{"formula": "Y2SnSb", "sg": "Cmcm", "xc": "r2SCAN+rVV10", "interband ε2 at 3 eV": 14, "interband ε2 at 5 eV": 8.8}
{"formula": "LaMg4Pd2", "sg": "P4_2/mnm", "xc": "r2SCAN", "interband ε2 at 3 eV": 7.7, "interband ε2 at 5 eV": 4.7}
{"formula": "PdAg4Au4", "sg": "I4/mmm", "xc": "r2SCAN", "interband ε2 at 3 eV": 6.8, "interband ε2 at 5 eV": 4.5}
{"formula": "Ac2AgOsO8", "sg": "P-1", "xc": "r2SCAN", "interband ε2 at 3 eV": 7.0, "interband ε2 at 5 eV": 1.1}